{"compound": "RuPdAl2", "space_group": "Fm-3m", "method": "DFT-r2SCAN", "electrons per atom (filled shells, Ru 4d)": 7.8, "band centre from the Fermi level (filled shells, Ru 4d) [eV]": -2.76, "electrons per atom (filled shells, Pd 4d)": 9.3, "band centre from the Fermi level (filled shells, Pd 4d) [eV]": -4.78, "electrons per atom (filled shells, Al 3p)": 2.0, "band centre from the Fermi level (filled shells, Al 3p) [eV]": -4.72}
{"compound": "Li4GeTcO6", "space_group": "C2", "method": "DFT-r2SCAN", "electrons per atom (filled shells, O 2p)": 5.1, "band centre from the valence band top (filled shells, O 2p) [eV]": -3.68}